DFT results

Q: What does HSE give for rock-salt ScS (Fm-3m)?
A: The near-Fermi-level density of states (DOS, window half-width ≈ 0.4 eV) is 0.395 states/eV per atom.